DFT results

When TaWMo2S8 (space group Pmm2, no. 25) (uniaxially strained by +1.2% along [100]) is calculated with PBE+D3(BJ), the electronic density of states near the Fermi level (within about 0.4 eV) is 0.216 states/eV per atom, the strain energy per atom is 1.597 meV atom⁻¹ and the axial stress under uniaxial loading (tensile positive) is 2.474 GPa.